HSE06-D3(BJ)//r²SCAN+rVV10 predicts that isopropoxodimethylaluminium adsorbed on a full inhibitor layer of (dimethylamino)trimethylsilane (bound by SiMe3(NMe2) + H* → SiC3H9* + C2H7N; 2.8 per nm²) on a-SiO₂ with an OH site density of 4.1 sites/nm² (1.45 nm² supercell) (remark: not checked against measurements; one patch of a glass that a learned potential made; the slab has a lower form) has an energy of molecular adsorption, with negative values meaning bound of -0.70 eV.

ωB97M-V//r²SCAN+rVV10 predicts that tetrakis(dimethylamido)zirconium adsorbed on hydroxylated monoclinic ZrO2(-111), with 4.5 bridging OH per nm² (1.33 nm² cell) (remark: not checked against measurements; includes a rearrangement of the surface) has an energy of molecular adsorption, with negative values meaning bound of -3.32 eV.

rev-vdW-DF2//r²SCAN+rVV10 predicts that WCl5 adsorbed on a full inhibitor layer of aniline (bound by aniline → C6H6N* + ½ H2; 2.0 per nm²), less one molecule per cell, on clean W(110) (1.48 nm² supercell) (remark: not checked against measurements) has an energy of molecular adsorption, with negative values meaning bound of -6.07 eV.

ωB97M-V//r²SCAN+rVV10 gives HfCl4 adsorbed on a full inhibitor layer of HCOOH (bound by HCOOH + NH2* → CHO2* + NH3; 4.3 per nm²) on a-Si₃N₄ with an areal density of 4.3 per nm² for NH₂ and 4.3 per nm² for NH (1.16 nm² supercell) (remark: not checked against measurements; one patch of a glass that a learned potential made; the slab has a lower form) an energy of molecular adsorption, with negative values meaning bound of -1.77 eV.

rev-vdW-DF2//r²SCAN+rVV10 gives tetrakis(dimethylamido)hafnium adsorbed on a full inhibitor layer of benzenethiol (bound by PhSH + OH* → C6H5S* + H2O; 4.2 per nm²) on amorphous HfO2 with 6.7 OH per nm² (1.19 nm² cell) (remark: not checked against measurements; one patch of a glass that a learned potential made) an energy of molecular adsorption, with negative values meaning bound of -0.69 eV.

ωB97M-V//r²SCAN+rVV10 gives SiH3Cl adsorbed on Ge(100)-(2×1) with two H per dimer, one on each dimer atom (1.28 nm² supercell) (remark: not checked against measurements) an energy of molecular adsorption, with negative values meaning bound of -0.35 eV.

optB88-vdW//r²SCAN+rVV10 predicts that HfCl4 adsorbed on a full inhibitor layer of bis(dimethylamino)dimethylsilane (bound by SiMe2(NMe2)2 + H* → SiC4H12N* + C2H7N; 1.4 per nm²) on Cu₂O(100) with 5.6 bridging OH per 100 Å² (model for the native oxide on copper) (1.43 nm² supercell) (remark: not checked against measurements) has an energy of molecular adsorption, with negative values meaning bound of -1.44 eV.

r²SCAN+rVV10 gives bis(ethylcyclopentadienyl)ruthenium adsorbed on a full inhibitor layer of acetic acid (bound by AcOH + OH* → C2H3O2* + H2O; 5.4 per nm²), less one molecule per cell, on a-Al₂O₃ with an OH site density of 7.2 sites/nm² (1.11 nm² supercell) (remark: not checked against measurements; includes a rearrangement of the surface; one patch of a glass that a learned potential made; the reference layer relaxed to a lower form; the slab has a lower form) an energy of molecular adsorption, with negative values meaning bound of -0.85 eV.

optB88-vdW//r²SCAN+rVV10 predicts that trimethylindium adsorbed on a full inhibitor layer of butanethiol (bound by BuSH → C4H9S* + ½ H2; 5.9 per nm²) on clean Mo(110) (1.54 nm² supercell) (remark: not checked against measurements) has an energy of molecular adsorption, with negative values meaning bound of -0.55 eV.

rev-vdW-DF2//r²SCAN+rVV10 predicts that tetrakis(tert-butoxo)hafnium adsorbed on a full inhibitor layer of butanethiol (bound by BuSH → C4H9S* + ½ H2; 5.7 per nm²) on clean Ru(0001) (1.57 nm² supercell) (remark: not checked against measurements) has an energy of molecular adsorption, with negative values meaning bound of -0.65 eV.

rev-vdW-DF2//r²SCAN+rVV10 gives tetrakis(dimethylamido)hafnium adsorbed on a full inhibitor layer of butanal (bound by butanal → C4H7O* + ½ H2; 5.6 per nm²), less one molecule per cell, on clean (100) surface of TiN (1.78 nm² supercell) (remark: not checked against measurements) an energy of molecular adsorption, with negative values meaning bound of -0.66 eV.

ωB97M-V//r²SCAN+rVV10 predicts that H2 adsorbed on O-MoF₅*-bearing amorphous Ta₂O₅ surface with 4.7 OH per nm², made by O-H* + MoF₆ → O-MoF₅* + HF (1.27 nm² supercell) (remark: not checked against measurements; one patch of a glass that a learned potential made; the precursor's own reaction is doubtful; the slab has a lower form) has an energy of molecular adsorption, with negative values meaning bound of -0.09 eV.

optB88-vdW//r²SCAN+rVV10 gives MoO2Br2 adsorbed on clean Cu(111) (0.88 nm² supercell) (remark: not checked against measurements) an energy of molecular adsorption, with negative values meaning bound of -1.15 eV.